DFT results

Experiment gives Ag (Fm-3m) a Poisson's ratio of 0.36 (polycrystal, 298 K) and a transverse speed of sound of 1.6 km/s (0.99 fine). Experiment gives Ag (cubic, Fm-3m) a longitudinal speed of sound of 3.77 km/s (0 K). Experiment gives Ag (fcc, Fm-3m) a shear modulus of 30.3 GPa and a Young's modulus of 76 GPa (293 K). At the MACE-MPA-0 (machine-learned potential) level, hcp Ag in No. 194 shows a Hill shear modulus of 27.50 GPa, a Young's modulus (Voigt–Reuss–Hill average) of 74.01 GPa, an E − E_fcc of 1.78 meV atom⁻¹, a Poisson's ratio (Voigt–Reuss–Hill average) of 0.345, a longitudinal acoustic velocity (polycrystalline average) of 3.424 km s⁻¹ and a transverse sound velocity v_t of the polycrystalline aggregate of 1.664 km s⁻¹.
According to PET-OMat-S (machine-learned potential), NaCuCr2F8 in No. 71 has a Hill shear modulus of 21.00 GPa and a Young's modulus (Voigt–Reuss–Hill average) of 55.53 GPa.
According to PET-MAD-S 1.6 (machine-learned potential), AuAg2CuIn in R3m has a Hill shear modulus of 16.44 GPa, a Young's modulus (Voigt–Reuss–Hill average) of 46.47 GPa, a c11 of 96.38 GPa, a c12 of 80.10 GPa, a c13 of 79.79 GPa and a c33 of 148.2 GPa.
At the MACE-MPA-0 (machine-learned potential) level, InGa2As2Sb in No. 156 shows a Hill shear modulus of 24.22 GPa, a Young's modulus (Voigt–Reuss–Hill average) of 62.71 GPa, a c11 of 88.56 GPa, a c12 of 33.99 GPa, a c13 of 28.47 GPa and a c33 of 98.65 GPa.
According to MACE-MPA-0 (machine-learned potential), CrMnO4 in P21/m has a Hill shear modulus of 55.51 GPa, a Young's modulus (Voigt–Reuss–Hill average) of 141.2 GPa, a Poisson's ratio (Voigt–Reuss–Hill average) of 0.272, a longitudinal acoustic velocity (polycrystalline average) of 6.307 km s⁻¹, a transverse sound velocity v_t of the polycrystalline aggregate of 3.530 km s⁻¹ and an elastic Debye temperature θ_D of 532.2 K.
According to EAM (force field), FePtNi6 in No. 123 has a Hill shear modulus of 70.99 GPa, a Young's modulus (Voigt–Reuss–Hill average) of 188.9 GPa, a c11 of 241.6 GPa, a c12 of 158.4 GPa, a c13 of 163.8 GPa and a c33 of 218.5 GPa.
At the PET-OMAD-S (machine-learned potential) level, HfZrRe2Si2 in No. 38 shows a Hill shear modulus of 129.0 GPa and a Young's modulus (Voigt–Reuss–Hill average) of 321.4 GPa.
At the PET-MAD-S 1.6 (machine-learned potential) level, ordered Ta0.2Nb0.8N in No. 8 shows a Hill shear modulus of 205.5 GPa, a Young's modulus (Voigt–Reuss–Hill average) of 490.5 GPa, a Poisson's ratio (Voigt–Reuss–Hill average) of 0.194, a longitudinal acoustic velocity (polycrystalline average) of 7.553 km s⁻¹, a transverse sound velocity v_t of the polycrystalline aggregate of 4.656 km s⁻¹ and an elastic Debye temperature θ_D of 689.6 K.
At the r2SCAN+rVV10 level, Sr2HfPbO6 in Fm-3m shows a Hill shear modulus of 82.88 GPa, a Young's modulus (Voigt–Reuss–Hill average) of 211.5 GPa, a c11 of 303.5 GPa, a c12 of 84.43 GPa and a c44 of 68.70 GPa.
According to SevenNet-l3i5 (machine-learned potential), In3P2As in P3m1 has a Hill shear modulus of 29.19 GPa, a Young's modulus (Voigt–Reuss–Hill average) of 74.41 GPa, a c11 of 96.49 GPa, a c12 of 36.33 GPa, a c13 of 31.64 GPa and a c33 of 103.2 GPa.
At the PET-OMat-S (machine-learned potential) level, Hf4Ni7Ge6 in No. 229 shows a Hill shear modulus of 54.46 GPa, a Young's modulus (Voigt–Reuss–Hill average) of 146.8 GPa, a c11 of 230.1 GPa, a c12 of 125.3 GPa, a c44 of 55.88 GPa and a Poisson's ratio (Voigt–Reuss–Hill average) of 0.347.
At the PET-OMat-S (machine-learned potential) level, Ti3V3Tl2C2 in No. 115 shows a Hill shear modulus of 53.76 GPa, a Young's modulus (Voigt–Reuss–Hill average) of 144.1 GPa, a c11 of 236.3 GPa, a c12 of 103.5 GPa, a c13 of 107.4 GPa and a c33 of 244.7 GPa.